DFT results

triclinic KRbCl4 (space group P-1) | DFT (r2SCAN) (remark: doubtful: it includes the strain energy of another functional's geometry) | ΔHf -1.53 eV atom⁻¹
orthorhombic Rh2Cr (space group Cmcm), (010) surface, 13.7 Å film | DFT (r2SCAN) | N(E) within ~0.2 eV of EF 1.259 states/eV per atom
FrMnCl3 (space group P63/mmc), Bi substituting for Mn, 1 in 6 | DFT (PBEsol) | substitution energy 1.77 eV
monoclinic GaCoZr2 (space group P21/m) | DFT (r2SCAN) | shortest interatomic distance 2.559 Å
orthorhombic TaBi3O7 (space group C2221), Mo atom occupying a Ta lattice site, 1 in 4 | DFT (PBEsol) | total spin moment per cell 1 μ_B
rhombohedral SnGe5Si8 (space group R3m), neutral H interstitial defect, 42-atom cell | DFT (LDA) | N(E) within ~0.4 eV of EF 0.084 states/eV per atom
Ga3Nb5, (101)-oriented film, about 11 Å thick, with Hf for the outermost Nb | HISS | N(E) within ~0.2 eV of EF 0.556 states/eV per atom
monoclinic ZrHfS4 (space group C2/c), two-dimensional (2D) nanosheet, 2 layers | HISS+SOC | IP 7.39 eV
monoclinic Pt5Rh3 (space group C2), neutral Pt vacancy (next to 6 Pt and 6 Rh), 32-atom cell | hybrid DFT (HSE06) | N(E) within ~0.4 eV of EF 1.071 states/eV per atom
tetragonal Pb4Zr3HfMg8 (space group I4/mmm) | rev-vdW-DF2 | calculated E_gap 0.00 eV
Pt2NiAl3 (space group R3m), Ga substituting for Al (site 2 of 3), 16.7% Ga | DFT (r2SCAN) | N(E) within ~0.4 eV of EF 0.465 states/eV per atom
Li2MgRuO4 (space group P2/m) | CAM-B3LYP | calculated HOMO-LUMO gap 5.310 eV | largest local magnetic moment (spin contribution) 1.333 μ_B
tetragonal Pd2HfSr (space group P4/mmm), (110) surface, 9.6 Å film | optB88-vdW | calculated E_gap 0.00 eV
BaRhZn2 (space group R3m), (11-20) surface, 6.5 Å film | hybrid DFT (HSE06) | work function φ 2.95 eV
tetragonal Ag7MgBa2 (space group P-4m2), neutral Mg-on-Ba antisite, 30-atom cell | HISS | N(E) within ~0.4 eV of EF 0.328 states/eV per atom
BaRu2BP (space group I4mm) | DFT (r2SCAN) | a 4.038 Å | unit cell dimension c 11.55 Å